Relaxed structures from a DFT study of an O vacancy near the interface of amorphous La2O3 on amorphous HfO2

They can include metastable forms and reference structures, such as a clean host or a free molecule. Learned potentials proposed many of the starting structures, and made any amorphous part.

A periodic cell (Hf80La72O267, charge +1, net moment 1 μB), relaxed in HSE06:
419
Lattice="11 11 0 -11 11 0 0 0 24.8596" pbc="T T T"
La 1.992 9.088 0.119
La -8.987 9.196 0.11
La 1.183 4.666 0.3
O 4.471 6.162 0.311
La 1.201 15.695 0.275
O 4.435 17.162 0.298
Hf -1.335 7.061 0.353
O 8.282 13.161 0.358
Hf -1.311 18.173 0.356
O 0.864 10.84 0.843
O 0.595 7.301 0.867
La 7.558 10.584 0.869
O -10.248 10.854 0.88
O 0.591 18.43 0.879
La -3.305 10.43 1.029
La -6.548 12.946 1.113
La 4.36 12.94 1.08
O -2.164 19.561 1.443
O 0.337 2.992 1.506
La -3.415 4.293 1.508
O 5.889 8.66 1.539
O 0.316 14.045 1.472
La -3.555 15.621 1.463
O -2.056 8.431 1.561
O -5.052 8.534 1.598
O -1.486 5.547 1.703
O -1.52 16.669 1.697
O 2.879 8.48 2.101
O -8.082 8.592 2.068
O -4.925 11.589 2.282
O 5.999 11.633 2.265
O -7.125 14.791 2.389
O 3.731 14.753 2.376
O -1.687 11.594 2.455
La 3.957 6.021 2.842
La 4.025 16.937 2.838
La 0.723 11.796 2.938
La -10.181 11.78 2.98
O -4.649 5.642 3.073
O -7.682 11.833 3.147
O 3.204 11.791 3.125
O -4.673 16.876 3.066
La -6.388 9.764 3.235
La 4.546 9.797 3.209
La 0.716 7.929 3.311
La 0.829 18.978 3.334
La 7.719 7.811 3.445
La -3.324 7.603 3.461
O 9.556 11.208 3.504
O -2.924 14.633 3.479
O -2.845 3.444 3.58
La -0.399 15.301 3.626
La -0.372 4.207 3.681
O 1.544 5.854 3.706
O 1.57 16.869 3.707
La -3.361 12.39 3.89
La 7.567 12.206 4.033
O 0.87 10.031 4.444
O 1.056 2.572 4.53
O -1.294 7.831 4.511
O -4.352 9.328 4.513
O 6.556 9.447 4.504
O -9.846 10.01 4.48
O 0.934 13.567 4.488
La 3.448 13.713 4.53
La -7.48 13.768 4.531
O -1.243 18.9 4.47
O 4.251 5.006 5.021
O -7.09 8.193 5.005
O 3.794 8.325 5.049
O 4.238 15.897 5.036
O -5.152 13.33 5.221
La -4.439 15.613 5.233
La -4.458 4.477 5.301
O 5.751 13.238 5.272
La 9.919 10.099 5.7
O -3.677 6.603 5.836
La -1.163 9.945 5.835
O -0.956 15.394 5.81
O -3.678 17.72 5.813
O -0.883 4.332 5.874
O -2.462 11.876 6.008
La 2.591 10.38 6.224
La -8.304 10.468 6.218
O 8.398 11.83 6.206
La 2.617 17.392 6.322
La 2.607 6.385 6.376
O 0.657 7.623 6.548
La 5.646 8.277 6.546
O 0.694 18.623 6.535
La -1.386 6.476 6.638
La -5.3 8.226 6.553
La -1.385 17.575 6.613
O -8.088 12.942 6.737
O 2.784 12.903 6.708
La 0.585 2.626 6.912
La 0.497 13.654 6.866
O -5.87 10.476 7.108
O 5.002 10.47 7.132
O 0.545 10.75 7.218
O -10.375 10.886 7.16
La -4.37 12.23 7.324
La 6.524 12.228 7.42
O 1.684 15.526 7.616
O 1.721 4.537 7.663
O -1.896 8.77 7.696
O -1.825 19.823 7.677
O -7.93 8.752 7.815
O 4.338 5.836 7.901
O 3.029 8.678 7.867
O 6.453 14.537 7.94
O 4.299 16.84 7.888
O -4.525 14.47 7.999
La 3.878 14.502 8.248
La -7.053 14.488 8.308
La 0.662 19.866 8.529
La 0.64 8.775 8.602
O -1.362 5.915 8.914
O -1.379 16.915 8.886
O -5.095 8.152 9.097
O 5.91 8.192 9.072
O 0.503 2.369 9.319
O 0.486 13.372 9.284
La -6.645 9.99 9.355
La 4.326 9.981 9.378
O -3.533 11.273 9.46
O 7.418 11.282 9.521
La -3.279 4.791 9.58
O -6.545 12.362 9.589
O 4.444 12.378 9.559
La -3.271 15.788 9.578
La -2.98 8.999 9.733
La 8.054 9.008 9.668
La 0.58 4.89 9.919
La 0.573 15.926 9.886
La 3.968 6.647 9.973
O 1.704 7.062 10.037
O -8.896 10.323 10.018
O 2.072 10.321 10.036
La 3.968 17.644 9.968
O 1.698 18.098 9.99
La -1.274 12.003 10.2
La 9.708 12.021 10.204
O 2.878 15.05 10.34
O 2.885 4.029 10.378
O -0.778 9.622 10.398
O -0.749 20.652 10.372
O -1.873 3.367 10.568
O -1.871 14.36 10.565
La -8.868 12.43 10.72
La 2.129 12.453 10.674
O -5.114 15.094 11.123
O 5.893 15.088 11.124
La -4.881 12.797 11.295
La 6.107 12.787 11.305
O -7.077 8.586 11.551
O 3.915 8.589 11.561
O -3.16 5.945 11.744
La 1.32 8.856 11.793
O -3.147 16.928 11.753
La 1.321 19.847 11.753
O -2.66 12.175 12.123
O 8.337 12.189 12.136
O 0.077 1.361 12.21
O 0.09 12.36 12.201
O 4.423 5.908 12.321
O -3.36 9.528 12.314
O 7.651 9.536 12.314
O 4.418 16.903 12.316
O 0.917 4.66 12.411
O -0.215 7.131 12.381
O -7.159 12.678 12.378
O 3.82 12.668 12.368
O 0.921 15.666 12.393
O -0.218 18.131 12.362
La 3.134 14.947 12.747
La 3.141 3.947 12.754
Hf -4.645 5.15 12.817
Hf -4.642 16.149 12.819
La -1.404 3.241 12.891
La -1.404 14.242 12.876
La -2.333 7.665 13.113
La -2.336 18.672 13.1
O -8.976 10.724 13.21
O 2.017 10.707 13.239
Hf -6.764 7.709 13.314
Hf 4.238 7.708 13.323
O -3.812 14.312 13.346
O 7.189 14.319 13.353
O 2.233 18.472 13.546
O 2.235 7.47 13.563
Hf -2.976 10.97 13.615
Hf 8.026 10.972 13.617
O -4.986 11.771 13.583
O 6.007 11.775 13.586
O -4.774 7.188 13.672
O 6.231 7.191 13.671
Hf 0.733 6.167 13.811
Hf 0.732 17.172 13.795
Hf -7.147 11.377 13.99
Hf 3.848 11.381 13.996
Hf 0.392 0.576 14.118
O -1.153 9.881 14.119
O 9.851 9.887 14.115
Hf 0.39 11.581 14.118
O -6.605 9.443 14.414
O 4.395 9.447 14.418
O -1.43 1.515 14.543
O -1.439 12.511 14.53
O -5.798 15.371 14.47
O 5.201 15.377 14.469
O 1.326 2.265 14.62
O 1.32 13.271 14.614
O -0.418 4.57 14.723
O -0.418 15.576 14.711
O -3.102 16.848 14.849
O 2.378 5.018 14.871
O -3.099 5.851 14.85
O 2.378 16.018 14.861
O -0.686 7.247 15.038
Hf -4.722 13.455 14.953
Hf 6.275 13.463 14.954
O -0.686 18.252 15.028
O -6.806 12.976 15.083
O 4.189 12.987 15.079
O 7.65 8.958 15.441
O -6.555 7.055 15.467
O 4.45 7.057 15.468
O -3.351 8.948 15.451
Hf -4.461 7.117 15.744
Hf 6.544 7.122 15.742
O -3.524 11.749 15.66
O 7.476 11.762 15.658
O -8.286 10.87 15.908
O 2.712 10.876 15.915
Hf 1.117 3.698 15.956
Hf 1.112 14.705 15.951
O -2.954 3.296 16.061
Hf 4.11 4.888 16.112
Hf -1.282 8.946 16.07
O -2.956 14.283 16.052
Hf 4.108 15.891 16.113
Hf -1.586 16.496 16.145
Hf -1.278 19.954 16.065
Hf -1.594 5.479 16.155
O -0.027 11.009 16.18
O 10.977 10.998 16.18
Hf -7.06 9.1 16.408
Hf 3.938 9.105 16.411
O -5.884 11.002 16.5
O 5.112 11.013 16.495
Hf -1.734 12.442 16.65
Hf 9.267 12.448 16.661
O 2.899 3.424 16.86
O 0.407 5.656 16.895
O -5.554 14.024 16.87
O 5.441 14.035 16.866
O 2.891 14.428 16.858
O 0.413 16.659 16.887
Hf -4.174 10.238 17.043
Hf 6.826 10.251 17.027
O -2.278 7.213 17.076
O -2.282 18.221 17.068
O -0.314 2.89 17.163
O -5.072 5.579 17.2
O -5.257 8.44 17.211
O 2.218 8.375 17.186
O 5.747 8.447 17.208
Hf -7.239 12.517 17.16
Hf 3.763 12.529 17.167
O -0.313 13.885 17.159
O -5.075 16.574 17.192
O 2.219 19.371 17.183
O -2.178 10.443 17.438
O 8.822 10.443 17.43
O 3.343 6.04 17.634
Hf -9.556 10.343 17.56
Hf 1.441 10.349 17.56
O 3.348 17.039 17.639
O -0.157 8.957 17.749
O -0.155 19.95 17.749
Hf -3.886 14.668 17.843
Hf 7.107 14.662 17.856
O -2.255 4.895 18.034
O -9.151 12.37 18.045
O -2.246 15.899 18.022
O 1.85 12.371 18.058
O -3.086 12.826 18.206
O 7.901 12.821 18.205
Hf 1.432 6.596 18.306
O -7.519 10.3 18.267
O 3.479 10.303 18.267
Hf 1.438 17.598 18.304
O 1.423 4.509 19.018
Hf -6.158 6.259 18.967
Hf 4.838 6.252 18.957
O -4.753 10.292 18.997
O 6.247 10.304 18.978
O 1.422 15.512 19.014
O -0.887 1.051 19.132
O -0.883 12.043 19.147
O -6.395 12.668 19.133
O 4.624 12.685 19.131
Hf 0.577 2.624 19.165
Hf -2.11 6.526 19.189
O 8.482 8.504 19.25
Hf 0.573 13.631 19.164
Hf -2.111 17.524 19.188
O -2.523 8.508 19.25
Hf -1.145 10.005 19.344
Hf 9.854 10.012 19.333
O -10.075 10.31 19.579
O 0.93 10.294 19.583
O -4.152 17.521 19.617
O -4.144 6.522 19.654
O -0.143 6.956 19.655
O -0.141 17.944 19.656
O 4.441 4.559 19.826
O -3.985 14.422 19.846
O 4.459 15.564 19.835
Hf -6.535 10.768 19.95
Hf 4.47 10.79 19.932
O 7.031 14.423 19.861
O 2.717 6.638 20.094
O -6.202 7.936 20.103
O 4.782 7.934 20.081
Hf 6.681 8.625 20.148
O 2.722 17.645 20.088
Hf -4.301 8.626 20.189
O -1.056 3.298 20.312
Hf -2.555 12.852 20.328
Hf 8.441 12.858 20.346
O -1.06 14.288 20.328
Hf -5.77 13.838 20.734
O 1.725 2.612 20.848
Hf 2.425 4.676 20.831
O -2.512 10.753 20.819
O 8.484 10.755 20.792
O 1.716 13.618 20.843
Hf 5.261 13.845 20.781
Hf 2.438 15.683 20.823
O -7.855 9.626 21.131
O 3.162 9.649 21.167
O -1.927 5.865 21.296
O -0.654 9.113 21.27
O -1.934 16.859 21.297
O -0.652 20.116 21.256
O -5.265 9.956 21.424
O 5.735 9.955 21.394
O 0.649 5.218 21.522
Hf -9.768 9.941 21.486
Hf 1.232 9.943 21.49
O 0.649 16.194 21.526
O 4.122 12.06 21.634
O -4.317 12.687 21.599
O 6.709 12.688 21.638
O -6.873 12.048 21.659
Hf 3.611 7.646 21.834
O 7.56 7.946 21.805
O -3.395 7.959 21.836
Hf -7.38 7.655 21.854
Hf -0.174 18.013 21.938
Hf -0.189 7.027 21.95
O -7.255 14.504 22.023
O 3.731 14.502 22.02
Hf -0.888 4.031 22.267
Hf -0.891 15.027 22.292
O -4.869 15.241 22.297
O 6.118 15.238 22.312
O -1.906 2.189 22.41
O 1.547 8.112 22.431
O -1.954 13.207 22.425
O 1.543 19.122 22.443
Hf -3.637 5.942 22.502
Hf 8.576 9.567 22.532
Hf -3.632 16.966 22.513
O 3.002 5.843 22.599
Hf -2.404 9.583 22.582
O 3.006 16.847 22.585
O -5.604 6.69 22.702
O 5.386 6.685 22.692
O -9.858 11.427 22.721
O 1.072 11.446 22.689
Hf -8.484 13.007 22.825
Hf 2.471 13.016 22.804
Hf 4.991 10.726 23.103
Hf -5.918 10.739 23.157
O 0.648 3.119 23.371
O -2.605 4.388 23.408
O -1.244 8.127 23.433
Hf -3.798 13.632 23.365
O 0.616 14.098 23.389
O -2.607 15.401 23.444
O -1.308 19.062 23.359
Hf 7.261 13.574 23.483
Hf 4.507 4.782 23.616
O 4.108 8.825 23.65
Hf 4.513 15.769 23.616
O -0.406 5.738 23.66
O -6.862 8.843 23.654
O -0.384 16.748 23.673
O -4.283 9.435 23.849
O 6.7 9.451 23.813
O 9.096 10.719 23.974
O -1.962 10.81 24.012
O -7.544 11.607 24.15
O 3.378 11.601 24.096
O -4.819 12.035 24.209
O 6.057 11.986 24.192
O 3.094 3.401 24.383
O -3.55 6.634 24.449
O 3.066 14.4 24.361
O -3.585 17.638 24.467
La -0.51 1.418 24.571
Hf 5.686 7.778 24.642
Hf -5.3 7.743 24.651
La -0.486 12.386 24.654
O -5.106 14.635 24.762
O 5.857 14.622 24.779

A periodic cell (Hf80La72O267), relaxed in HSE06:
419
Lattice="11 11 0 -11 11 0 0 0 24.8596" pbc="T T T"
La 1.97 9.126 0.11
La -9 9.188 0.114
La 1.189 4.674 0.304
O 4.457 6.155 0.313
Hf -1.335 7.083 0.349
La 1.18 15.673 0.301
O 4.433 17.153 0.299
O 8.286 13.165 0.359
Hf -1.309 18.143 0.351
O 0.588 7.333 0.861
La 7.576 10.549 0.887
O -10.263 10.848 0.879
O 0.724 10.798 0.877
O 0.59 18.423 0.876
La -3.365 10.466 0.959
La -6.527 12.936 1.12
La 4.382 12.935 1.09
O 0.33 3.004 1.501
La -3.403 4.314 1.494
O -2.111 8.47 1.493
O 0.348 13.972 1.476
La -3.478 15.529 1.485
O -2.164 19.518 1.454
O -5.083 8.527 1.594
O 5.902 8.626 1.558
O -1.485 5.578 1.703
O -1.445 16.599 1.661
O 2.889 8.528 2.064
O -8.098 8.568 2.067
O -4.959 11.51 2.301
O 6.021 11.611 2.26
O -7.096 14.767 2.404
O 3.783 14.758 2.382
La 4.041 16.95 2.836
La 4.002 5.992 2.857
La -10.194 11.782 2.979
La 0.779 11.765 2.972
O -4.62 5.67 3.063
O -7.708 11.826 3.133
O 3.261 11.806 3.133
O -4.652 16.817 3.088
La -6.414 9.757 3.239
La 4.557 9.776 3.214
La 0.766 7.939 3.312
La 0.832 18.961 3.338
La -3.305 7.649 3.444
O -1.487 11.16 3.426
La 7.71 7.768 3.452
O 9.542 11.189 3.474
O -2.836 3.453 3.562
O -2.855 14.626 3.559
La -0.367 4.237 3.686
O 1.574 5.847 3.676
La -0.37 15.264 3.659
O 1.59 16.852 3.7
La -3.362 12.369 3.913
La 7.579 12.211 4.022
O 1.034 2.576 4.53
O -1.264 7.833 4.482
O -4.438 9.273 4.536
O 6.593 9.441 4.508
O -9.871 10.009 4.477
O 1.097 9.981 4.459
O 0.998 13.564 4.513
La -7.488 13.746 4.536
La 3.486 13.736 4.534
O -1.242 18.869 4.468
O 4.254 4.959 5.045
O -7.169 8.211 5.038
O 3.883 8.225 5.008
O 4.27 15.925 5.029
O -5.175 13.299 5.228
La -4.417 4.498 5.272
O 5.785 13.255 5.271
La -4.438 15.578 5.277
La -1.142 10.076 5.657
La 9.911 10.084 5.692
O -3.675 6.618 5.831
O -0.876 15.394 5.846
O -3.666 17.699 5.826
O -0.893 4.366 5.869
O -2.554 11.899 6.109
La -8.322 10.431 6.229
La 2.647 10.444 6.213
O 8.437 11.855 6.197
La 2.611 17.38 6.328
La 2.627 6.4 6.36
O 0.684 7.598 6.548
La -5.325 8.212 6.546
La 5.68 8.272 6.543
O 0.695 18.629 6.536
La -1.389 6.543 6.628
La -1.379 17.565 6.616
O -8.112 12.936 6.743
O 2.847 12.933 6.733
La 0.568 2.634 6.905
La 0.538 13.639 6.888
O -5.913 10.458 7.119
O 5.064 10.477 7.13
O 0.574 10.851 7.142
O -10.393 10.862 7.171
La -4.423 12.239 7.343
La 6.561 12.239 7.415
O -1.87 8.819 7.649
O 1.723 4.535 7.662
O 1.707 15.53 7.657
O -1.841 19.818 7.672
O 3.044 8.728 7.823
O 4.334 5.855 7.904
O -7.942 8.728 7.862
O 4.312 16.854 7.89
O -4.532 14.529 7.956
O 6.458 14.535 7.966
La -7.071 14.508 8.287
La 3.91 14.51 8.274
La 0.634 8.86 8.523
La 0.653 19.856 8.542
O -1.381 5.941 8.917
O -1.381 16.93 8.897
O -5.09 8.157 9.105
O 5.908 8.18 9.09
O 0.494 2.385 9.316
O 0.485 13.373 9.303
La -6.643 9.994 9.365
La 4.338 9.99 9.364
O -3.567 11.287 9.488
O 7.43 11.276 9.521
La -3.283 4.803 9.578
O -6.554 12.381 9.584
O 4.457 12.377 9.572
La -3.279 15.8 9.571
La -2.955 9.009 9.657
La 8.052 9 9.671
La 0.584 4.934 9.891
La 0.576 15.924 9.888
La 3.969 6.656 9.973
O 1.7 7.104 10.002
O -8.905 10.336 10.027
O 2.083 10.336 10.012
La 3.961 17.666 9.96
O 1.69 18.097 10.01
La -1.294 12.019 10.193
La 9.71 12.018 10.198
O 2.887 4.067 10.368
O -0.764 9.643 10.366
O 2.876 15.042 10.36
O -0.757 20.645 10.381
O -1.908 3.348 10.559
O -1.885 14.366 10.562
La -8.87 12.449 10.697
La 2.127 12.453 10.69
O -5.114 15.096 11.122
O 5.882 15.095 11.129
La -4.887 12.796 11.296
La 6.116 12.794 11.303
O -7.083 8.599 11.558
O 3.916 8.597 11.557
O -3.136 5.912 11.77
La 1.316 8.851 11.75
O -3.152 16.935 11.753
La 1.317 19.855 11.761
O -2.663 12.185 12.127
O 8.341 12.183 12.137
O 0.079 1.368 12.205
O 0.081 12.363 12.2
O 4.423 5.913 12.319
O -3.357 9.534 12.315
O 7.643 9.534 12.321
O 4.419 16.914 12.315
O 0.912 4.67 12.396
O -0.219 7.138 12.366
O -7.172 12.682 12.379
O 3.825 12.677 12.373
O 0.916 15.669 12.397
O -0.22 18.137 12.37
La 3.135 3.957 12.744
La 3.138 14.956 12.741
Hf -4.646 5.149 12.822
Hf -4.644 16.151 12.818
La -1.414 3.249 12.874
La -1.407 14.246 12.875
La -2.34 7.671 13.098
La -2.338 18.673 13.103
O -8.983 10.718 13.226
O 2.017 10.713 13.223
Hf -6.765 7.714 13.316
Hf 4.234 7.715 13.319
O -3.812 14.318 13.349
O 7.184 14.313 13.353
O 2.232 7.471 13.546
Hf -2.979 10.973 13.612
Hf 8.023 10.971 13.618
O -4.99 11.775 13.583
O 6.007 11.774 13.588
O 2.233 18.472 13.55
O -4.772 7.191 13.67
O 6.226 7.192 13.673
Hf 0.727 6.174 13.798
Hf 0.731 17.173 13.798
Hf -7.154 11.383 13.993
Hf 3.845 11.383 13.992
Hf 0.387 0.586 14.114
O -1.155 9.886 14.116
O 9.848 9.891 14.118
Hf 0.387 11.579 14.108
O -6.604 9.45 14.418
O 4.395 9.45 14.417
O -1.431 1.526 14.542
O -1.438 12.517 14.531
O -5.8 15.372 14.469
O 5.199 15.374 14.47
O 1.332 2.268 14.615
O 1.321 13.266 14.613
O -0.419 4.572 14.714
O -0.42 15.575 14.713
O -3.102 16.85 14.849
O 2.376 5.023 14.865
O -3.105 5.847 14.852
O 2.377 16.018 14.864
O -0.691 7.248 15.027
Hf -4.722 13.458 14.954
Hf 6.274 13.457 14.956
O -0.687 18.252 15.031
O -6.802 12.976 15.09
O 4.191 12.981 15.085
O -3.352 8.951 15.45
O 7.65 8.956 15.445
O -6.553 7.059 15.467
O 4.446 7.061 15.468
Hf -4.46 7.118 15.744
Hf 6.541 7.12 15.743
O -3.525 11.751 15.659
O 7.477 11.759 15.659
Hf 1.116 3.701 15.949
O -8.28 10.873 15.917
O 2.716 10.872 15.913
Hf 1.113 14.7 15.948
O -2.956 3.295 16.062
Hf 4.108 4.89 16.11
Hf -1.595 5.479 16.149
Hf -1.283 8.946 16.063
O -2.956 14.286 16.056
Hf 4.108 15.889 16.113
Hf -1.589 16.492 16.147
Hf -1.278 19.954 16.065
O -0.025 11.008 16.175
O 10.979 11.006 16.179
Hf -7.057 9.105 16.412
Hf 3.941 9.105 16.411
O -5.881 11.006 16.51
O 5.116 11.012 16.502
Hf -1.733 12.443 16.647
Hf 9.269 12.449 16.66
O 2.898 3.426 16.856
O 0.407 5.656 16.892
O -5.552 14.025 16.874
O 5.441 14.031 16.87
O 2.892 14.425 16.858
O 0.41 16.656 16.887
Hf -4.171 10.241 17.043
Hf 6.828 10.248 17.032
O -2.28 7.212 17.07
O -2.28 18.22 17.07
O -0.311 2.89 17.16
O -5.074 5.577 17.198
O -5.254 8.442 17.213
O 2.222 8.374 17.185
O 5.748 8.447 17.209
Hf -7.231 12.522 17.172
Hf 3.764 12.525 17.171
O -0.312 13.882 17.158
O -5.077 16.575 17.191
O 2.223 19.375 17.187
O -2.175 10.445 17.435
O 8.823 10.443 17.432
O 3.345 6.037 17.635
Hf -9.554 10.348 17.56
Hf 1.442 10.346 17.553
O 3.348 17.038 17.636
O -0.158 8.953 17.74
O -0.154 19.955 17.745
Hf -3.884 14.659 17.853
Hf 7.108 14.662 17.856
O -2.253 4.894 18.03
O -2.249 15.898 18.024
O -9.147 12.372 18.05
O 1.85 12.368 18.053
O -3.079 12.823 18.208
O 7.904 12.821 18.206
Hf 1.435 6.589 18.306
O -7.517 10.305 18.275
O 3.482 10.304 18.27
Hf 1.437 17.593 18.304
O 1.427 4.507 19.015
Hf 4.837 6.245 18.964
Hf -6.161 6.255 18.967
O -4.75 10.295 18.997
O 6.249 10.3 18.984
O 1.425 15.511 19.01
O -0.883 1.048 19.131
O -6.383 12.676 19.146
O 4.623 12.683 19.138
Hf 0.579 2.625 19.166
Hf -2.11 6.523 19.187
O -2.522 8.504 19.247
O 8.481 8.504 19.25
O -0.875 12.039 19.159
Hf 0.573 13.629 19.164
Hf -2.11 17.524 19.189
Hf -1.144 10.003 19.338
Hf 9.856 10.01 19.335
O -4.146 6.519 19.641
O -10.071 10.305 19.58
O 0.934 10.281 19.572
O -4.151 17.518 19.616
O -0.14 17.949 19.649
O -0.141 6.95 19.65
O 4.45 4.552 19.835
O 4.459 15.559 19.835
Hf 4.474 10.787 19.938
O -3.971 14.415 19.857
O 7.033 14.423 19.861
Hf -6.527 10.779 19.951
O 2.721 6.632 20.091
O -6.204 7.931 20.103
O 4.786 7.925 20.091
O 2.724 17.64 20.084
Hf -4.305 8.623 20.18
Hf 6.683 8.619 20.156
O -1.055 3.296 20.311
Hf -2.551 12.85 20.35
Hf 8.444 12.856 20.348
O -1.059 14.295 20.316
O 1.725 2.61 20.847
Hf 2.435 4.668 20.831
O -2.512 10.745 20.809
O 8.488 10.753 20.795
O 1.722 13.616 20.838
Hf -5.741 13.84 20.775
Hf 5.266 13.843 20.786
Hf 2.437 15.678 20.823
O -7.845 9.634 21.145
O 3.169 9.642 21.165
O -1.928 5.861 21.291
O -0.651 9.108 21.261
O -1.931 16.862 21.294
O -0.65 20.115 21.258
O -5.26 9.953 21.423
O 5.74 9.954 21.403
O 0.652 5.207 21.515
Hf -9.764 9.94 21.487
Hf 1.238 9.931 21.477
O 0.649 16.202 21.51
O 4.128 12.055 21.648
O -4.292 12.683 21.631
O 6.716 12.687 21.635
O -6.865 12.048 21.667
Hf 3.617 7.638 21.847
O -3.413 7.949 21.829
O 7.564 7.942 21.808
Hf -0.182 7.015 21.943
Hf -7.38 7.648 21.854
Hf -0.173 18.015 21.938
O -7.258 14.496 22.032
O 3.733 14.498 22.022
Hf -0.883 4.027 22.27
Hf -0.892 15.034 22.276
O -4.874 15.25 22.297
O 6.118 15.234 22.31
O -1.901 2.185 22.411
O 1.548 8.108 22.43
O -1.919 13.196 22.421
O 1.547 19.12 22.438
Hf -3.638 5.937 22.502
Hf 8.578 9.562 22.537
Hf -3.635 16.95 22.515
O 3.004 5.834 22.594
Hf -2.403 9.569 22.564
O 3.005 16.841 22.581
O -5.608 6.682 22.7
O 5.387 6.687 22.703
O -9.868 11.428 22.716
O 1.09 11.44 22.667
Hf -8.488 13.007 22.836
Hf 2.482 13.012 22.809
Hf -5.95 10.723 23.149
Hf 4.992 10.71 23.116
O 0.653 3.115 23.374
O -2.602 4.383 23.407
O -1.259 8.093 23.401
O 0.636 14.119 23.367
O -2.599 15.391 23.429
O -1.298 19.066 23.368
Hf -3.757 13.591 23.452
Hf 7.264 13.565 23.488
Hf 4.516 4.77 23.624
Hf 4.511 15.762 23.619
O -0.395 5.73 23.66
O -6.87 8.828 23.655
O 4.108 8.817 23.656
O -0.375 16.747 23.664
O 6.698 9.438 23.826
O -4.288 9.431 23.858
O 9.089 10.72 23.977
O -1.931 10.761 23.997
O -7.567 11.598 24.15
O 3.369 11.586 24.116
O -4.856 11.998 24.218
O 6.059 11.979 24.193
O 3.095 3.394 24.394
O -3.562 6.619 24.448
O 3.071 14.396 24.37
O -3.581 17.622 24.467
La -0.513 1.421 24.576
La -0.474 12.41 24.581
Hf -5.305 7.731 24.655
Hf 5.687 7.755 24.654
O -5.106 14.63 24.758
O 5.865 14.62 24.775
